Computed values

otherwise clean InAs(110), reaction C2H5* + H* → C2H6(g) (recombinative desorption) at two top atoms that face each other across a trough (In-C2H5 and As-H), 1.57 nm² cell by r²SCAN+rVV10 (remark: this method missed its lab check on barriers) → reaction barrier 0.84 eV, barrier for the back reaction of the adsorbed products 1.93 eV
hydroxylated wurtzite ZnO(0001) with 5.6 bridging OH/nm², reaction O-SnBr3* + H2O → O-SnBr2(OH)* + HBr (co-reactant's ligand exchange; following O-H* + SnBr4 → O-SnBr3* + HBr; the grafted Sn is bonded to one O and one OH of the surface), periodic surface cell, 1.08 nm² by HSE06-D3(BJ)//r²SCAN+rVV10 (remark: r2SCAN+rVV10 missed its lab check on barriers; a lower path may exist; other bonds change too; the barrier may be largely the molecule's release from another site; the polar slab has an unscreened field; the products lie above the transition state; the reference surface relaxed to a lower form; the saddle covers only part of the step; the saddle may be that of another motion) → energy barrier measured from the adsorbed state 1.05 eV, transition state energy with respect to the isolated reactants -0.26 eV, overall energy barrier including desorption (largest rise from any state to a later one) 2.10 eV
hydroxylated α-Al2O3(0001), with 15.3 bridging OH per nm², reaction O-H* + Si(OMe)4 → O-Si(OMe)3* + MeOH (first ligand exchange), 1.37 nm² cell by HSE06-D3(BJ)//r²SCAN+rVV10 (remark: r2SCAN+rVV10 missed its lab check on barriers) → reaction barrier with respect to the adsorbed initial state 0.77 eV, E_TS relative to the separated reactants -0.12 eV, transition-state energy relative to the adsorbed products 1.21 eV, overall energy barrier including desorption (largest rise from any state to a subsequent one) 0.77 eV
bare InP(110), etch step (*F)(*P)(*PF)2InF2 → the surface without it + InF3(g) (InF3 leaving; once the site has reacted with 3 F2), 1.47 nm² cell by ωB97M-V//r²SCAN+rVV10 (remark: not checked against measurements; a lower path may exist; it's only for a move to another site; the saddle may be that of another motion) → activation energy E_a 0.76 eV, backward barrier from an intermediate 0.73 eV